DFT results

Q: What does DFT (r2SCAN) give for the (111) Nb$_4$WSi$_3$ surface (space group I4/mcm)?
A: The work function is 4.26 eV.

Q: What does DFT (r2SCAN) give for the (101) Pd$_3$Si$_2$ surface (space group P2$_1$/m)?
A: The work function is 4.95 eV.